Simulation summary

Q: What does r²SCAN give for ScAsO₄ in #65?
A: The lowest zone-center optical phonon frequency (negative if imaginary) is 123.5 cm-1.

Q: What does PET-OMAD-S (machine-learned potential) give for Mg₅STe₄ in #44?
A: The average volume per atom is 30.8 Å³/atom.

Task: estimate the HISS result for Y2Sc2Se3S in Pm (-3% biaxial strain in the (001) plane).
Answer: density of states N(E) averaged over approximately EF ± 0.2 eV 0.154 states/eV per atom, strain-induced change in total energy 19.32 meV per atom and average in-plane stress (σxx + σyy)/2 (tensile > 0) -4.973 GPa

Q: What does PBEsol give for CdPb2S3 in Immm (on the lattice of MgPb2S3)?
A: The calculated direct gap Eg,dir is 0.988 eV.

Task: estimate the LDA result for InLuY₂O in #123.
Answer: formation energy from the elements -1.66 eV per atom

Q: What does r²SCAN give for Nb3Rh in Pm-3n (-1% uniaxial strain along [110])?
A: The density of states N(E) averaged over approximately EF ± 0.2 eV is 0.662 states/eV per atom, the strain-induced change in total energy is 1.155 meV per atom and the uniaxial normal stress (compression negative) is -2.168 GPa.

Task: estimate the PBEsol result for Ca₂TeCl₂ in #164 (constrained to the Sr₂TeCl₂ lattice).
Answer: static εr 17.6

Q: What does r²SCAN give for Zr₈Rh₃Ni in #89?
A: The density of states N(E) averaged over approximately EF ± 0.4 eV is 1.179 states/eV per atom, the ω_max(Γ) of the simulation cell is 215.6 cm-1 and the enthalpy of mixing ΔH_mix from the I4/mcm end members RhZr₂ and NiZr₂ is -3.147 meV per atom.